First-principles data

formula & symmetry & system & functional & remark & result \\
\hline
amorphous In-Ga-O with In:Ga = 1:2 & - & In atom (with a share of the trapped electrons; neighbours O at 2.09, 2.13, 2.17 and 2.32 Å; nearest metal Ga at 2.59 Å; 1.65 Å from the defect) at an O vacancy (charge 0; the missing O was bonded to 3 In and 1 Ga; nearest metals In at 1.7 Å, Ga at 2.1 Å, In at 2.3 Å, In at 2.4 Å and Ga at 3.0 Å) & DFT-r2SCAN & a learned potential made the glass & sphere-projected s population difference for the same atom (defective minus defect-free) 0.11 \\
PH3 on clean monoclinic ZrO2(001) & - & molecular adsorption, coverage 0.93 nm⁻² & r²SCAN+rVV10 & the surface is metastable, as it has a lower form & net Bader charge of the adsorbate 0.07 e; ΔE_vac on adsorption -0.62 eV \\
3-atom Co cluster on the bare, p(2×2)-reconstructed Si(100) surface with buckled dimers & - & lowest-energy structure found, unreacted with the surface & r²SCAN+rVV10 & this method missed its lab check; an atom lies within the surface; the intact adatom is only metastable; rests on an intact structure that is metastable against reacting with the surface; the flat form isn't level & Eb/n relative to isolated adatoms (positive = attractive) 0.13 eV \\
otherwise H-saturated Ge(001)(2×1) & - & reaction Si3H8(g) → SiH(SiH3)2* + H* (dissociative adsorption; SiH(SiH3)2 goes to the Ge atom and H to the Sn atom) at the two atoms of one dimer (bare Ge and bare Sn), 2.56 nm² surface cell & r²SCAN+rVV10 & - & zero-point vibrational contribution to the activation energy out of the adsorbed precursor state -0.05 eV; ZPE(TS) − ZPE(separated reactants) -0.04 eV; ZPE shift of the initial-state adsorption energy (before reaction) 0.01 eV; ZPE(product) − ZPE(separated reactants) 0.02 eV \\
zinc(II) oxide & - & vanadium atom occupying a Zn lattice site, charge +1, spin 1, about C3v symmetry, nucleus: Zn with 4 O at 1.96 to 2.02 Å, 3.26 Å from the atom with the most spin, mean of 3 alike & PBEsol on HSE06 geometries & the isotropic part lacks core polarization & ⁶⁷Zn isotropic hyperfine interaction A_iso 5.55 MHz; Zn-67 anisotropic HFCC A_dip (A∥ = A_iso + 2A_dip) 0.14 MHz \\
a-InGaZnO4 obtained at a quenching rate of 3 K ps⁻¹ & - & Ga atom (bonded to 4 O at 1.82 to 1.88 Å) (the higher in coupling of 2 such), pristine, quenched model 6 & LAK on r²SCAN geometries & such values missed their lab check; a learned potential made the glass & C_Q (e²qQ/h) of ⁷¹Ga 22.2 MHz \\
aluminum nitride & - & Pt atom occupying an Al lattice site, +1 charge state, spin-1, near-C_3v symmetry & DD-PBE0 on HSE06 geometries & - & summed spin population Σρ(Al) 0.10 electrons; summed spin population Σρ(N) 1.00 electrons; summed spin population Σρ(Pt) 0.90 electrons \\
NHNH* → 2 NH* on Pt(111) & - & - & r²SCAN+rVV10//rev-vdW-DF2 & the same calculation in rev-vdW-DF2 missed its lab check & barrier height from the adsorbed reactant to the transition state 1.43 eV; apparent activation energy relative to the gas-phase reactant -0.54 eV \\
gas-phase reaction between MoO2F2 and SiCl3 yielding MoO2F and SiCl3F by abstraction & - & - & ωB97M-V//ωB97X-D3(BJ) & this method missed its lab check on transition metals' reaction enthalpies & reaction enthalpy ΔHr (298 K) -108.9 kJ/mol; ΔG of reaction at 100 °C and 1 bar -111.0 kJ/mol; ΔG of reaction at 200 °C and 1 bar -111.5 kJ/mol; ΔG of reaction at 300 °C and 1 bar -111.9 kJ/mol; ΔG of reaction at 400 °C and 1 bar -112.3 kJ/mol \\
O interstitial near the amorphous Al2O3/monolayer MoS2 interface & - & 0.4 Å into the monolayer MoS2 from interface 1, bonded to 1 S at charge 0, bonded to 2 Al + 1 H at charge -2 & TASK & one site in one model; one charge is only metastable; includes a wider rearrangement of the stack; the defect moves or rebonds away from this site; not converged with the cell's size; its depth differs with its charge; the same calculation in HSE06 missed its lab check & thermodynamic charge transition level ε(0/-1) relative to the valence band maximum of monolayer MoS2 3.10 eV; thermodynamic charge transition level ε(0/-2) relative to the valence band maximum of monolayer MoS2 2.25 eV \\
Si4O5N2-on-silicon system with (001) substrate orientation & - & Si atom (bonded to 4 Si at 2.34 to 2.37 Å; 2.6 Å from the defect's centre; 7.5 Å into the Si from the other interface) at interstitial H (charge -1; 7.9 Å into the Si from the interface) in a stack & DFT-HSE06 & one small model of the interface & ground-state intrinsic atomic orbital (IAO) charge on the silicon atom -0.02 e \\
a shorted capacitor of polar (Pca21) Hf0.5Zr0.5O2 (001) between RuAl(110) electrodes & - & 8 cation planes thick, ordered alloy, CsCl-type RuAl strained to fit the film, abrupt single-domain model, polarization counted from cubic fluorite, with 1/2 O removed for each outermost cation at its top interface, polarized toward the top interface & r²SCAN+rVV10 & not checked against measurements & zero-field Pz of the mid-film structure (cubic fluorite reference) 54.7 μC/cm2; electric flux density at the center of the film 54.6 μC/cm2; out-of-plane strain at the film centre with respect to bulk constrained to the same in-plane lattice -0.2 %; mean bulk cation–anion polar displacement along the out-of-plane direction 0.29 Å \\
Cu2Al3 & P-3m1 & unsupported nanowire of diameter 0.74 nm with its axis along [2-1-10], made, wire stoichiometry Al7Cu5, 12 atoms in the 1D unit cell, temperature 300 K, axial current flow & DFT-r2SCAN & not checked against measurements; partly reconstructed from the ideal cut & G_ball (ΔEF = -0.2 eV) 4.04 G₀; G_ball (ΔEF = -0.1 eV) 4.12 G₀; G_ball (ΔEF = +0.1 eV) 5.96 G₀; G_ball (ΔEF = +0.2 eV) 5.68 G₀ \\
amorphous Si2N2O with 1.7 NH2, 3.4 OH and 3.4 NH per nm² & - & etch step (*NH)2(*O)Si(OH) + HF(g) + NH3(g) → (*NH)(*O)SiF(OH) + *NH2 + NH3(g) (HF breaking the Si-N back bond, with NH3 as the proton's relay), at the Si that starts bonded to O at 1.62, O at 1.66, N at 1.70 and N at 1.73 Å, whose 1.73 Å bond breaks, 1.18 nm² cell & HSE06-D3(BJ)//r²SCAN+rVV10 & not checked against measurements; a proton is already shared or passed in the adsorbed state; one patch of a glass that a learned potential made; one site of one small amorphous model; the surface is metastable, as it has a lower form & energy change on co-adsorbing the two unreacted molecules (negative means bound) -1.74 eV \\
atomic chlorine adsorbed on the Si-terminated (10-12) surface of TaSi2 with 7.9 preadsorbed CH3O per nm² & - & surface cell area 1.53 nm² & rev-vdW-DF2 & the surface itself rearranges; the layer rearranges into a lower form than its reference; an adsorbed state may be short-lived; the layer has a lower arrangement that the search missed; the search may have missed a lower arrangement of the layer; may include a further rebuilding of the surface & d(Cl_ads–Si_surf), shortest 2.17 Å \\
amorphous In-Ga-Zn oxide (In:Ga:Zn = 1:3:2) & - & Ga atom (bonded to 4 O; 3.85 Å from the defect) at an O vacancy with one H 3.9 Å away (charge -1; as H on metal; the missing O was bonded to 2 Ga and 1 Zn; the metals nearest to the vacant site are Zn at 1.2 Å, Ga at 1.8 Å, Ga at 2.2 Å, Zn at 3.1 Å and Zn at 3.6 Å) & DFT-r2SCAN & not checked against measurements; a learned potential made the glass; metals trap two of the electrons, and in HSE06 such forms are almost never as stable as charge +1; includes a lasting rearrangement of the glass; without the cell's charged background, about 0.2 eV higher per unit of positive charge; with the core hole its sign may differ & Ga 1s binding energy shift without final-state effects, relative to the Ga average in the defect-free film -0.19 eV; initial-state chemical shift of the Ga 1s XPS binding energy from the same atom's defect-free value -0.18 eV \\
ordered Sc0.125Al0.875N & Cm & Ba atom occupying an Al lattice site, chemically ordered alloy, 2a site, 4 N neighbors, mean bond length 1.91 Å & DFT-HSE06 & - & nearest-neighbour Ba–N distance, charge state +3 2.40 Å; Ba displacement from the ideal lattice site, charge state +3 0.03 Å; nearest-neighbour Ba–N distance, charge state +2 2.39 Å; Ba displacement from the ideal lattice site, charge state +2 0.15 Å; nearest-neighbour Ba–N distance, charge state +1 2.37 Å; Ba displacement from the ideal lattice site, charge state +1 0.19 Å \\
alpha-Al2O3 & R-3c & C on Al's site next to Zr on Al's site, charge +2, atom: C with 3 O at 1.30 Å, part of the defect & HSE06 ΔSCF on r²SCAN geometries & such values missed their lab check & C 1s core-level binding energy shift relative to substitutional C on the Al site in charge state +1 0.28 eV \\
S on Si's site with added H near the interface of pseudomorphic Si0.75Ge0.25 on Si(001) & - & within Si0.75Ge0.25, 3.3 Å from interface no. 1 & DFT-HSE06 & one site in one model; not checked against measurements & binding energy of H relative to a free H atom (positive if bound), charge state +1 before and after binding 2.56 eV; binding energy of H relative to a free H atom (positive if bound), charge state 0 before and after binding 2.42 eV; binding energy with respect to free atomic hydrogen (positive if favorable) for a Fermi level at the Si0.75Ge0.25 valence band edge 2.34 eV; BE w.r.t. free H atom (positive = bound, midgap EF in Si0.75Ge0.25) 2.56 eV; Eb vs. free H atom (EF = Ec of Si0.75Ge0.25, > 0 if bound) 2.42 eV \\
O vacancy near the interface of SiO2 on a Si0.75Ge0.25(110) layer strained to the Si lattice & - & a-SiO2, distance to interface 1: 0.3 Å, site coordination: 2 Si, EF = E_VBM(Si0.75Ge0.25), reference: O2 molecule & HISS & one site in one model; not checked against measurements & formation energy of the defect with charge q = 0 4.81 eV \\
first intermediate in the aqueous cleavage of the Si-Si bond of Si(SiH3)F2-SiH3 (a cluster model of silicon) by OH⁻ & - & no further explicit waters, etchant at 1 mol/L, associative path; at this point: adduct & ωB97M-V/SMD//B3LYP-D4 & - & Si-Si WBO (bond to leaving group) 0.90; intrinsic atomic orbital partial charge on the central silicon atom 1.22 e; IAO charge on the leaving Si 0.28 e; new-bond Si–O Wiberg index 0.69 \\
In–As bond cleavage in In(OH)2(H2O)-AsH2 (a cluster model of InAs) by HF in aqueous solution & - & no extra explicit H2O, [etchant] = 1 M, pathway where the new group coordinates to the metal first & r²SCAN-D4/SMD//B3LYP-D4 & this method missed its lab check; the change with temperature is unreliable; the metal has fewer neighbors than in many solids, so may react far more easily than its film; the metal may hold too few waters; ωB97M-V's barriers on metals are below measured ones & per-bond log10 TST rate (rate in s⁻¹) for 1 M etchant at T = 80 °C -3.4 \\
titanium disilicide & Fddd & random substitution of titanium by tantalum, 6.2 defects per 100 lattice sites, i.e. 19% of the Ti sublattice & DFT-PBEsol & - & ρ 5.14 g/cc; volume dilatation referred to a perfect lattice of as many sites (uncertain by no less than 0.5 percentage points) 0.7 % \\
4H-SiC & P63mc & C on Si's site next to Ga on Si's site, 4H polytype, charge 0, spin 1/2, on the hexagonal site of Si and the quasi-cubic site of Si, about Cs symmetry, nucleus: C with 1 C at 1.68 Å and 3 Si at 1.93 Å, 2.59 Å from the atom with the most spin & r²SCAN on HSE06 geometries & - & net unpaired spin inside the atomic Voronoi polyhedron 0.047 electrons \\